With r2SCAN+rVV10, we obtain for a shorted FeCAP made of (001)-oriented Pca21 Hf0.5Zr0.5O2 and Mo(110) electrodes (8 cation planes thick, ordered alloy, bcc Mo strained to fit the film, single domain, polarization counted from cubic fluorite, with In in place of all the outermost cations and 1/2 O removed for each outermost cation at its top interface, at the top electrode) (remark: this method missed its lab check; an interface reacted; includes any change in the interface's bonding) a ΔΦB for electrons (P away from electrode − P toward electrode) of 1.05 eV and an effective screening length λ of 0.109 angstrom. With r2SCAN+rVV10, we obtain for a short-circuited TiN(111)/Hf0.5Zr0.5O2(001)/TiN(111) capacitor with a polar Pca2_1 film and Ti-terminated electrodes (8 cation planes thick, ordered alloy, rock-salt TiN strained to fit the film, abrupt single-domain model, polarization counted from cubic fluorite, with Ru in place of the metal of the electrode's first plane at its top interface, at the bottom electrode) (remark: this method missed its lab check; includes any change in the interface's bonding) a ΔΦB for electrons (P away from electrode − P toward electrode) of 0.78 eV and an effective screening length λ of 0.060 angstrom.